Computed values

* monoclinic ordered Ta0.75Nb0.25P (C2): HSE03 (remark: doubtful: it includes the strain energy of another functional's geometry) enthalpy of mixing ΔH_mix from the I41md end members NbP and TaP -0.904 meV per atom